{"compound": "Pt8Si", "space_group": "I4/mmm", "method": "r2SCAN", "N_5d(E_F) of Pt in states/(eV·Pt atom)": 1.08, "N_3p(E_F) of Si in states/(eV·Si atom)": 0.13}